Calculated properties

1. Ba4Si5Ge3 (R3): MS0 theoretical bandgap energy 0.43 eV
2. Ga4CuPt (P4/mmm), (101) facet, 13.5 Å thick film: r²SCAN theoretical bandgap energy 0.00 eV
3. rocksalt BaPo, (110) facet, 5.0 Å thick film: r2SCAN+D4+SOC theoretical bandgap energy 2.05 eV
4. VTiNb2O8 (Cmmm), (010) facet, 10.0 Å thick film: r2SCAN+D3(BJ)-ATM theoretical bandgap energy 0.00 eV
5. InNi3Mg2 (P6_3/mmc): HSE theoretical bandgap energy 0.00 eV
6. SrIr2Si2 (I4/mmm): TASK theoretical bandgap energy 0.00 eV
7. ZnBa2NAs (P2_1/m), (010) facet, 4.1 Å thick film: HISS theoretical bandgap energy 1.47 eV
8. Cd2SnO4 (Pbam): r²SCAN theoretical bandgap energy 1.13 eV
9. In2S3 (Imm2), (100) facet, 11.8 Å thick film: r²SCAN theoretical bandgap energy 2.12 eV [experimental value: bulk In2S3 (β, I41/amd): band gap 2.0 eV]
10. RuHfPb2O6 (I4/m), (100) facet, 11.3 Å thick film: HSE (remark: doubtful: the cell may not be fully relaxed) theoretical bandgap energy 1.31 eV
11. NdSBr (P21/c): r²SCAN theoretical bandgap energy 1.41 eV
12. NaHgSe (C2/m): LDA theoretical bandgap energy 1.35 eV
13. Be2GeSiAsP3 (P1): vdW-DF-cx theoretical bandgap energy 0.73 eV
14. Sr2Zn3 (Cmce), (110) surface, 9.9 Å film: HSE theoretical bandgap energy 0.00 eV
15. Ba2ZnSn (P21/m), (010) surface, 7.2 Å film: HSE (remark: doubtful: the gap is so narrow that the bands may be crossed or inverted) theoretical bandgap energy 0.12 eV
16. Cu2MgSrSi2 (C2/m): HSE theoretical bandgap energy 0.00 eV
17. Zn2MgCdS3Se (Pm): LDA theoretical bandgap energy 1.77 eV
18. Mg6In2N (Fm-3m), (111) surface, 10.2 Å film: HSEsol theoretical bandgap energy 0.00 eV
19. Ba2Mg4Te5S (C2): HSE theoretical bandgap energy 1.56 eV
20. Ir2BaAs2 (I4/mmm), (101) facet, 15.4 Å thick film: HSE theoretical bandgap energy 0.00 eV
21. CuAgLa2 (Pmn2_1), (010) facet, 7.5 Å thick film: HSE12 theoretical bandgap energy 0.00 eV
22. MoBaO4 (P2_1/m): r²SCAN theoretical bandgap energy 4.50 eV [experimental value: MoBaO4 (scheelite, I41/a): optical gap 4.5 eV (powder, ball-milled 5 h at 500 rpm, crystallite size 24 nm, UV-Vis absorption)]
23. Fe2Ce2O3S2 (I4/mmm): HSE (remark: doubtful) theoretical bandgap energy 0.00 eV
24. W3Mo2S7Se3 (Cm), sheet, 2 layers: HISS+SOC theoretical bandgap energy 1.38 eV